1. Ba2Au3SnSb4 (space group C222), Y substituting for Ba, 1 in 6: GGA-PBEsol energy of substitution 0.86 eV
2. Au₂Ag (space group #139), substitutional platinum impurity at the silver site (Pt_Ag), 1 out of 9: mBEEF (remark: doubtful: it includes the strain energy of another functional's geometry) energy of substitution 0.17 eV
3. blue gold (AuIn₂), substitutional silicon impurity at the gold site (Si_Au), 1 out of 8: r²SCAN (remark: doubtful) energy of substitution 1.65 eV
4. SrMg₁₁Pt (space group #12), substitutional calcium impurity at the strontium site (Ca_Sr), 1 out of 4: OFR2 (remark: doubtful: it includes the strain energy of another functional's geometry) energy of substitution 0.15 eV
5. RhAgTe4 (space group P2/m), Sb substituting for Ag, 1 in 4: GGA-PBEsol energy of substitution -0.04 eV
6. cubic Y2O3 (space group Ia-3), Pb substituting for Y (site 1 of 2), 1 in 16: r²SCAN energy of substitution 7.73 eV
7. PdGeS₂Se (space group #12), substitutional oxygen impurity at the sulfur site (O_S) (2-fold site), 1 out of 12: DFT-LDA (remark: doubtful: it includes the strain energy of another functional's geometry) energy of substitution -1.72 eV
8. Ba₂AuSn₃ (space group #69), substitutional palladium impurity at the gold site (Pd_Au), 1 out of 4: HSE energy of substitution -0.37 eV